According to DFT-r2SCAN, Lu2Pb2O7 (Fd-3m, No. 227) has an optical transition energy (median) of 7.183 eV.
According to DFT-PBEsol, YAlO2S (P4mm, No. 99) (under biaxial strain of -1.2% in the (001) plane) has an optical transition energy (median) of 7.646 eV, a total energy per atom referenced to zero strain of 4.363 meV atom⁻¹ and an average in-plane stress (tensile positive) of -3.931 GPa.
At the DFT-r2SCAN level, Al5Ga3N8 (C222, No. 21) shows an optical transition energy (median) of 9.415 eV.
At the HSE06+BSE level, MgZnC (P4_2/mmc, No. 131) shows an optical transition energy (median) of 3.793 eV.
According to r2SCAN+rVV10, HfOI2 (R3m) has an optical transition energy (median) of 5.447 eV.
At the r2SCAN+D3(BJ) level, zinc telluride (P4_2/mnm, No. 136) shows an optical transition energy (median) of 4.804 eV.
According to WC, chalcopyrite magnesium silicon arsenide has an optical transition energy (median) of 3.869 eV.
According to DFT-PBEsol, PbBPO5 (P3121) has an optical transition energy (median) of 8.893 eV.